DFT results

When the band of the symmetric Ge-H stretch of GeH3 bonded to Ge (one mode per cell) at the reacting site after the step GeH4(g) → GeH3* + H* (at neighbouring atoms of two dimers in one row (bare Si and bare Ge)) on clean Si(001)-2×1 (2.4 nm² cell) is calculated with PBEsol (remark: the product may have lower forms), the average length of the stretching bonds is 1.535 Å. We ran PBEsol on the band of the Si-O stretch of OH bonded to Hf and Si (mixed with the motion of the slab's own bonds; one mode per cell) at the reacting site before the step Hf-O-H* + HfCl4 → Hf-O-HfCl3* + HCl (earlier: HfCl4 binds at O-H and loses Cl as HCl, then H2O replaces the grafted group's Cl with OH, releasing HCl (three times)) on α-cristobalite SiO2(101) with 4.9 single silanols per nm² (1.6 nm² cell) and found that its average length of the stretching bonds is 1.679 Å.